First-principles data

According to HSE06 ΔSCF on r2SCAN geometries, an O atom (of a hydroxyl; neighbours Ga at 2.01 Å (which has 5 O), In at 2.18 Å (4 O); H at 0.986 Å; 0.99 Å from the defect) at interstitial H (charge -1; as a hydroxyl; nearest metals Zn at 2.3 Å, Ga at 2.3 Å, In at 2.6 Å, Ga at 2.7 Å and Ga at 3.2 Å) in amorphous InGaZnO4 (remark: a learned potential made the glass; it may ionize in a larger cell; metals trap two of the electrons, and in HSE06 such forms are almost never as stable as charge +1; includes a lasting rearrangement of the glass; without the cell's charged background, about 0.2 eV higher per unit of positive charge) has a XPS chemical shift ΔE_b of the O 1s level relative to its mean in the defect-free film of 0.88 eV.